When a neutral Au antisite on the Ga site (Au_Ga) (5-fold site) in Sr2ScAu4Ga3 (No. 115) (calculated in a cell of 30 atoms) is calculated with r2SCAN, the N(E) within ~0.4 eV of E_F is 0.509 states/eV per atom.
We ran HSE12 on TiSnSe4 (No. 12) and found that its N(E) within ~0.4 eV of E_F is 0.195 states/eV per atom.
We ran PBEsol on a neutral Ir vacancy (V_Ir) in Ca2IrAgC (No. 123) (calculated in a cell of 30 atoms) and found that its N(E) within ~0.4 eV of E_F is 0.394 states/eV per atom.
When a neutral Pt interstitial (Pt_i) in RhPt2Zn4 (No. 139) (calculated in a cell of 28 atoms) is calculated with PBEsol, the N(E) within ~0.4 eV of E_F is 0.275 states/eV per atom.
We ran HSE06 on Sn6Ge14As (No. 1) (far configuration) and found that its N(E) within ~0.4 eV of E_F is 0.177 states/eV per atom.
When BaPd3Ge (Imma) is calculated with PBEsol, the N(E) within ~0.4 eV of E_F is 0.413 states/eV per atom.
We ran r2SCAN on Cu8TiPt2 (No. 8) and found that its N(E) within ~0.4 eV of E_F is 0.421 states/eV per atom and its formation energy referenced to the C2/m phases of Cu8Ti3 and Cu8Pt3 is -44.28 meV/atom.
When a neutral Si antisite on the Al site (Si_Al) in Zr3CuAl3Si2 (No. 157) (calculated in a cell of 54 atoms) is calculated with WC, the N(E) within ~0.4 eV of E_F is 0.405 states/eV per atom.
When Zr-site Ta (Ta_Zr) in ZrMoS2Te2 (No. 8) (x_Ta = 25%) is calculated with r²SCAN+D3(BJ), the N(E) within ~0.4 eV of E_F is 0.573 states/eV per atom.
When a neutral Se vacancy (V_Se) (site 3 of 7) in TaMo3Se7Te (No. 8) (calculated in a cell of 24 atoms) is calculated with rVV10 (remark: doubtful: it relaxed to a cell whose proportions differ from the given one's by over 8%), the N(E) within ~0.4 eV of E_F is 0.303 states/eV per atom.
When NiAl (No. 141) is calculated with HSE06, the N(E) within ~0.4 eV of E_F is 0.184 states/eV per atom.
We ran r2SCAN on As-site Sn (Sn_As) (9-fold site) in HfMoAs (No. 157) (on 1 of 9 sublattice sites) and found that its N(E) within ~0.4 eV of E_F is 0.500 states/eV per atom.
We ran MGGAC on ScPd2Ni (No. 123) and found that its N(E) within ~0.4 eV of E_F is 0.618 states/eV per atom, its spin polarization near the Fermi level is -48.91 % and its highest spin magnetic moment among all atomic sites is 0.423 μB.
When a neutral Co-on-Ge antisite in Zr3Co4Ge2Si2 (Immm) (33-atom cell) is calculated with r2SCAN, the N(E) within ~0.4 eV of E_F is 0.719 states/eV per atom.
When a neutral C interstitial in LaAuAs (P3m1) (27-atom cell) is calculated with PBEsol, the N(E) within ~0.4 eV of E_F is 0.463 states/eV per atom.
We ran AM05 on alpha-Sn and found that its N(E) within ~0.4 eV of E_F is 0.087 states/eV per atom.
We ran r2SCAN on LaY2Fe9 (R-3m) and found that its N(E) within ~0.4 eV of E_F is 0.779 states/eV per atom, its spin polarization near the Fermi level is -58.63 % and its highest spin magnetic moment among all atomic sites is 2.572 μB.
We ran r2SCAN on Pt7Ni (No. 225) and found that its N(E) within ~0.4 eV of E_F is 1.265 states/eV per atom, its spin polarization near the Fermi level is -29.36 % and its highest spin magnetic moment among all atomic sites is 1.128 μB.
We ran optPBE-vdW on Zn substituting for Pt in FePtPdNi5 (Amm2) (1 in 4) and found that its N(E) within ~0.4 eV of E_F is 1.142 states/eV per atom, its total spin magnetic moment of the cell is 24.58 μB and its highest spin magnetic moment among all atomic sites is 2.932 μB.
When ordered Zr0.5Ti0.5Te2 (No. 10) is calculated with rVV10, the N(E) within ~0.4 eV of E_F is 0.493 states/eV per atom.
We ran PBEsol on a neutral Pd antisite on the Ag site (Pd_Ag) (next to 4 Ag and 8 Pd) in Pd6Ag5Sn (No. 10) (calculated in a cell of 24 atoms) and found that its N(E) within ~0.4 eV of E_F is 0.434 states/eV per atom.
We ran r²SCAN+SOC on W3Ag (No. 221) and found that its N(E) within ~0.4 eV of E_F is 0.573 states/eV per atom.
We ran HSE06 on a neutral Zr antisite on the Ge site (Zr_Ge) in ordered ZrCuGe0.5Si0.5Sb (No. 115) (calculated in a cell of 32 atoms) and found that its N(E) within ~0.4 eV of E_F is 0.311 states/eV per atom.
When a neutral Cu antisite on the Al site (Cu_Al) (site 2 of 3) in CuAl5 (No. 187) (calculated in a cell of 24 atoms) is calculated with LAK, the N(E) within ~0.4 eV of E_F is 0.366 states/eV per atom.